{"compound": "α-cristobalite SiO2(101) with a single-silanol density of 4.9 nm⁻²", "system": "band of the bend of OH bonded to Si (mixed with the motion of the slab's own bonds; the lower in wavenumber of 2 such; one mode per cell) at the reacting site after the step O-HfCl3* + N2H4 → O-HfCl2(NHNH2)* + HCl (earlier: HfCl4 binds at O-H and loses Cl as HCl), 1.6 nm² cell", "method": "r2SCAN+rVV10", "remark": "not checked against measurements; the product may have lower forms; less sure, as it couples to atoms that were held", "infrared band strength per cell for out-of-plane polarisation [km/mol]": 120}